DFT results

[DFT (r2SCAN)] Er4RhIn (F-43m): reflectance (450 nm) = 56 %, reflectance (550 nm) = 48 %, reflectance (633 nm) = 47 %, reflectance (650 nm) = 49 %